Y5As4Te [C2/m] / r2SCAN+rVV10 / number of 4d electrons per yttrium atom in filled states: 2.0 / number of 4s electrons per arsenic atom in filled states: 1.5 / mean energy of the filled arsenic 4s states measured from the Fermi level: -11.05 eV / number of 4p electrons per arsenic atom in filled states: 4.0 / mean energy of the filled arsenic 4p states measured from the Fermi level: -2.96 eV / number of 5s electrons per tellurium atom in filled states: 1.6
Tl2Ac2NpS6 [C2/m] / r2SCAN+rVV10 / number of 6d electrons per neptunium atom in filled states: 2.3 / number of 5f electrons per neptunium atom in filled states: 3.9 / barycentre of the filled part of the Np 5f band referenced to the valence band edge E_v: -0.65 eV / number of 3p electrons per sulfur atom in filled states: 4.6 / barycentre of the filled part of the S 3p band referenced to the valence band edge E_v: -1.85 eV
SrAuGa2Sn [Imm2] / DFT (r2SCAN) / number of 5s electrons per tin atom in filled states: 1.4 / mean energy of the filled tin 5s states measured from the Fermi level: -7.43 eV / number of 5p electrons per tin atom in filled states: 2.8 / mean energy of the filled tin 5p states measured from the Fermi level: -3.31 eV
Ti2Rh3Ge [Cmmm] / DFT (r2SCAN) / number of 3d electrons per titanium atom in filled states: 2.7 / mean energy of the filled titanium 3d states measured from the Fermi level: -2.82 eV / number of 4d electrons per rhodium atom in filled states: 8.3 / mean energy of the filled rhodium 4d states measured from the Fermi level: -3.40 eV / number of 4s electrons per germanium atom in filled states: 1.4 / mean energy of the filled germanium 4s states measured from the Fermi level: -9.64 eV
Rb3P2Br9 [P-3m1] / r2SCAN+rVV10 / number of 4p electrons per rubidium atom in filled states: 6.0 / barycentre of the filled part of the Rb 4p band referenced to the valence band edge E_v: -10.31 eV / number of 3p electrons per phosphorus atom in filled states: 2.6 / number of 4p electrons per bromine atom in filled states: 5.4 / barycentre of the filled part of the Br 4p band referenced to the valence band edge E_v: -2.47 eV
LaY3Ru intermetallic [P-1] / DFT (r2SCAN) / number of 5d electrons per lanthanum atom in filled states: 2.4 / mean energy of the filled lanthanum 5d states measured from the Fermi level: -1.44 eV / number of 4f electrons per lanthanum atom in filled states: 0.2 / mean energy of the filled lanthanum 4f states measured from the Fermi level: -1.61 eV / number of 4d electrons per yttrium atom in filled states: 1.9 / mean energy of the filled yttrium 4d states measured from the Fermi level: -1.33 eV
AgAu7Ga2 intermetallic [I4/mmm] / DFT (r2SCAN) / number of 4p electrons per gallium atom in filled states: 2.5 / mean energy of the filled gallium 4p states measured from the Fermi level: -4.15 eV
BiXeF9 [P-1] / r2SCAN+rVV10 / number of 2p electrons per fluorine atom in filled states: 5.5 / barycentre of the filled part of the F 2p band referenced to the valence band edge E_v: -2.22 eV